First-principles data

LDA run on RuNiAl2 (space group P4/mmm), (110) surface, 8.5 Å film finished: density of states within about 0.2 eV of the Fermi level = 0.547 states/eV per atom
PBE run on L12 Ni₃Fe(111) surface, 6.0 Å thick film finished: density of states within about 0.2 eV of the Fermi level = 0.939 states/eV per atom, spin polarisation near the Fermi level = -58.84 %, largest spin moment on one atom = 2.946 μB
PBEsol run on RbMoRuAs₂(100) surface (space group No. 119), 7.8 Å thick film finished: density of states within about 0.2 eV of the Fermi level = 1.031 states/eV per atom
PBEsol run on aluminum(001) surface, 6.0 Å thick film finished: density of states within about 0.2 eV of the Fermi level = 0.378 states/eV per atom
PBE+D2 run on 1T-titanium diselenide (space group No. 164), isolated sheet, 2-layer finished: density of states within about 0.2 eV of the Fermi level = 0.273 states/eV per atom
revPBE run on 4H-silver(0001) surface, 11.7 Å thick film finished: density of states within about 0.2 eV of the Fermi level = 0.281 states/eV per atom
PBE run on NaPb(110) surface (space group No. 123), 7.1 Å thick film finished: density of states within about 0.2 eV of the Fermi level = 0.669 states/eV per atom
PBE run on Nb₂TiC₃(010) surface (space group No. 71), 8.9 Å thick film finished: density of states within about 0.2 eV of the Fermi level = 0.263 states/eV per atom
PBEsol run on NiSnSb₂(112̄0) surface (space group No. 160), 4.2 Å thick film finished: density of states within about 0.2 eV of the Fermi level = 0.926 states/eV per atom
PBEsol run on orthorhombic PtSi (space group Pnma), (001) surface, 12.0 Å film finished: density of states within about 0.2 eV of the Fermi level = 0.332 states/eV per atom
PBEsol run on L12 TiZn3 (space group Pm-3m), (111) surface, 6.7 Å film finished: density of states within about 0.2 eV of the Fermi level = 0.895 states/eV per atom
r²SCAN+rVV10 run on TaWMo₂(110) surface (space group No. 225), 4.5 Å thick film (remark: doubtful) finished: density of states within about 0.2 eV of the Fermi level = 0.821 states/eV per atom